Task: estimate the LDA result for the (100) facet of MgSiO$_{3}$ in C2/m, #12 (film 10.3 angstroms in thickness).
Answer: VBM depth below vacuum 6.76 eV

Task: estimate the GGA-PBE result for a (0001) slab of AlN (slab thickness of about 15 Å).
Answer: VBM depth below vacuum 5.22 eV

Task: estimate the PBE+D3(BJ) result for the (110) facet of cubic GaAs (film 16.3 angstroms in thickness).
Answer: VBM depth below vacuum 4.75 eV
In the lab, it shows an ionisation energy of 5.5 eV (zinc blende, single crystal, (110) face, cleaved in UHV).

Task: estimate the r²SCAN result for a free-standing 2D crystal of GaSe in C2/m, #12 (thickness 1 layer).
Answer: VBM depth below vacuum 5.52 eV
Experimentally, GaSe (phase not stated) has an ionisation energy of 5.4 eV.